| compound | system | theory | remark | result |
|---|---|---|---|---|
| Pca2₁ HfO2 with 6.25% In on cation sites, compensated by vacancies on 1.56% of O sites | clamped to the polar phase's (111) plane at +2% biaxial strain, in its own lowest orientation, one quasi-random Hf30In2O63 cell | LDA | not checked against measurements | shortest edge length of the pseudo-cubic unit cell 5.027 angstrom; intermediate pseudocubic lattice constant 5.042 angstrom; length of the longest pseudocubic cell edge 5.235 angstrom |
| addition CrO2Cl2(g) + SiH2Cl2(g) → CrO(SiH2ClO)Cl3(g) | - | PW6B95-D3(BJ)//ωB97X-D3(BJ) | not checked against measurements; part of the path wasn't followed, so the barrier may be higher | activation enthalpy ΔH‡ at 298 K for the singlet pathway from isolated reactants 106.3 kJ mol⁻¹ |